| formula | case | method | remark | result |
|---|---|---|---|---|
| glassy InGaZnO4 | Zn atom (with a share of the trapped electrons; neighbours O at 1.94, 2.01 and 2.20 Å; nearest metal In at 2.65 Å; 1.89 Å from the defect) at an O vacancy holding one H (charge -1; as H on metal; the missing O was bonded to 2 In, 1 Ga and 1 Zn; nearest metals In at 1.8 Å, Zn at 1.9 Å, Ga at 2.3 Å, In at 2.6 Å and Zn at 3.0 Å) | r²SCAN | not checked against measurements; a learned potential made the glass; it may ionize in a larger cell; metals trap two of the electrons, and in HSE06 such forms are almost never as stable as charge +1; without the cell's charged background, about 0.2 eV higher per unit of positive charge; with the core hole its sign may differ | initial-state Zn 1s core-level shift (CLS) from the mean Zn binding energy in the defect-free film 0.61 eV; initial-state zinc 1s core-electron binding energy minus that of the same atom without the defect 0.52 eV |
| amorphous In-Zn mixed oxide with a molar In-to-Zn ratio of 1:5 | Zn atom (bonded to 4 O; 2.74 Å from the defect) at interstitial H (charge +1; as a hydroxyl; nearest metals Zn at 2.4 Å, Zn at 2.4 Å, Zn at 2.5 Å, In at 2.7 Å and Zn at 2.7 Å) | r²SCAN | not checked against measurements; a learned potential made the glass; without the cell's charged background, about 0.2 eV higher per unit of positive charge; with the core hole its sign may differ | initial-state Zn 1s core-level shift (CLS) from the mean Zn binding energy in the defect-free film -0.07 eV; initial-state zinc 1s core-electron binding energy minus that of the same atom without the defect 0.01 eV |
| a-InGaZnO (In:Ga:Zn = 3:2:1) | Zn atom (bonded to 5 O; 2.67 Å from the defect) at an O vacancy (charge 0; the missing O was bonded to 1 In, 1 Ga and 1 Zn; nearest metals In at 1.8 Å, Ga at 2.5 Å, Zn at 2.6 Å, Zn at 2.7 Å and In at 3.3 Å) | r²SCAN | not checked against measurements; a learned potential made the glass; it may ionize in a larger cell; with the core hole its sign may differ | initial-state Zn 1s core-level shift (CLS) from the mean Zn binding energy in the defect-free film 0.34 eV; initial-state zinc 1s core-electron binding energy minus that of the same atom without the defect 0.13 eV |
| amorphous In-Ga-Zn oxide (In:Ga:Zn = 2:1:3) | Zn atom (neighbours O at 1.86, 2.00, 2.05 and 2.06 Å; nearest metal Zn at 2.92 Å), defect-free, quenched sample 6 | r²SCAN | not checked against measurements; a learned potential made the glass | initial-state Zn 1s core-level shift (CLS) from the mean Zn binding energy in the defect-free film 0.32 eV |
| amorphous In-Zn mixed oxide with a molar In-to-Zn ratio of 2:1 | Zn atom (bonded to 4 O; 2.39 Å from the defect) at interstitial H (charge -1; as a hydroxyl; nearest metals Zn at 2.4 Å, In at 2.8 Å, In at 2.9 Å, In at 3.0 Å and In at 3.1 Å) | r²SCAN | not checked against measurements; a learned potential made the glass; metals trap two of the electrons, and in HSE06 such forms are almost never as stable as charge +1; without the cell's charged background, about 0.2 eV higher per unit of positive charge; with the core hole its sign may differ | initial-state Zn 1s core-level shift (CLS) from the mean Zn binding energy in the defect-free film 0.10 eV; initial-state zinc 1s core-electron binding energy minus that of the same atom without the defect 0.09 eV |
| amorphous Ga-Zn mixed oxide with a molar Ga-to-Zn ratio of 1:5 | Zn atom (bonded to 4 O; to 5 O without the defect; 2.29 Å from the defect) at an O vacancy holding one H (charge +1; as H on metal; the missing O was bonded to 5 Zn; nearest metals Zn at 1.9 Å, Zn at 2.3 Å, Zn at 2.3 Å, Zn at 2.4 Å and Zn at 2.7 Å) | r²SCAN | not checked against measurements; a learned potential made the glass; without the cell's charged background, about 0.2 eV higher per unit of positive charge; with the core hole its sign may differ | initial-state Zn 1s core-level shift (CLS) from the mean Zn binding energy in the defect-free film 0.18 eV; initial-state zinc 1s core-electron binding energy minus that of the same atom without the defect 0.45 eV |
| amorphous In-Ga-Zn oxide (In:Ga:Zn = 1:3:2) | Zn atom (bonded to 4 O; 2.81 Å from the defect) at an O vacancy (charge +2; the missing O was bonded to 2 Ga; nearest metals Ga at 1.6 Å, Ga at 2.7 Å, Zn at 2.8 Å, Ga at 3.1 Å and In at 3.5 Å) | r²SCAN | not checked against measurements; a learned potential made the glass; includes a lasting rearrangement of the glass; without the cell's charged background, about 0.2 eV higher per unit of positive charge; with the core hole its sign may differ | initial-state Zn 1s core-level shift (CLS) from the mean Zn binding energy in the defect-free film 0.28 eV; initial-state zinc 1s core-electron binding energy minus that of the same atom without the defect 0.26 eV |
| amorphous In-Ga-Zn oxide (In:Ga:Zn = 1:3:6) | Zn atom (bonded to 4 O; 3.33 Å from the defect) at an O vacancy (charge +2; the missing O was bonded to 2 Ga and 1 Zn; nearest metals Ga at 1.6 Å, Ga at 2.0 Å, Zn at 2.4 Å, Ga at 3.3 Å and Zn at 3.3 Å) | r²SCAN | not checked against measurements; a learned potential made the glass; includes a lasting rearrangement of the glass; without the cell's charged background, about 0.2 eV higher per unit of positive charge; with the core hole its sign may differ | initial-state Zn 1s core-level shift (CLS) from the mean Zn binding energy in the defect-free film 0.31 eV; initial-state zinc 1s core-electron binding energy minus that of the same atom without the defect 0.53 eV |
| amorphous In-Zn mixed oxide with a molar In-to-Zn ratio of 5:1 | Zn atom (bonded to 5 O; 2.87 Å from the defect) at an O vacancy (charge +2; the missing O was bonded to 3 In; nearest metals In at 2.2 Å, In at 2.4 Å, In at 2.7 Å, Zn at 2.9 Å and In at 3.4 Å) | r²SCAN | not checked against measurements; a learned potential made the glass; without the cell's charged background, about 0.2 eV higher per unit of positive charge; with the core hole its sign may differ | initial-state Zn 1s core-level shift (CLS) from the mean Zn binding energy in the defect-free film 0.11 eV; initial-state zinc 1s core-electron binding energy minus that of the same atom without the defect 0.15 eV |
| a-InGaZnO (In:Ga:Zn = 3:1:1) | Zn atom (bonded to 6 O; 3.56 Å from the defect) at an O vacancy (charge +2; the missing O was bonded to 2 In and 2 Zn; nearest metals Zn at 2.2 Å, In at 2.5 Å, Zn at 2.6 Å, In at 2.7 Å and Zn at 3.6 Å) | r²SCAN | not checked against measurements; a learned potential made the glass; without the cell's charged background, about 0.2 eV higher per unit of positive charge; with the core hole its sign may differ | initial-state Zn 1s core-level shift (CLS) from the mean Zn binding energy in the defect-free film -0.10 eV; initial-state zinc 1s core-electron binding energy minus that of the same atom without the defect 0.01 eV |
| amorphous Ga-Zn mixed oxide with a molar Ga-to-Zn ratio of 1:2 | Zn atom (with a share of the trapped electrons; neighbours O at 2.00, 2.18 and 2.19 Å; nearest metal Ga at 2.52 Å; 1.5 Å from the defect) at an O vacancy (charge 0; the missing O was bonded to 2 Ga and 1 Zn; nearest metals Zn at 1.5 Å, Ga at 1.9 Å, Ga at 2.4 Å, Zn at 3.2 Å and Zn at 3.4 Å) | r²SCAN | not checked against measurements; a learned potential made the glass; with the core hole its sign may differ | initial-state Zn 1s core-level shift (CLS) from the mean Zn binding energy in the defect-free film 1.02 eV; initial-state zinc 1s core-electron binding energy minus that of the same atom without the defect 0.66 eV |
| amorphous In-Zn mixed oxide with a molar In-to-Zn ratio of 1:3 | Zn atom (bonded to 4 O; 3.49 Å from the defect) at an O vacancy with one H 3.5 Å away (charge -1; as H on metal; the missing O was bonded to 1 In and 3 Zn; the metals nearest to the vacant site are Zn at 1.5 Å, Zn at 2.0 Å, Zn at 2.1 Å, In at 2.1 Å and In at 3.5 Å) | r²SCAN | not checked against measurements; a learned potential made the glass; it may ionize in a larger cell; metals trap two of the electrons, and in HSE06 such forms are almost never as stable as charge +1; without the cell's charged background, about 0.2 eV higher per unit of positive charge; with the core hole its sign may differ | initial-state Zn 1s core-level shift (CLS) from the mean Zn binding energy in the defect-free film -0.23 eV; initial-state zinc 1s core-electron binding energy minus that of the same atom without the defect -0.02 eV |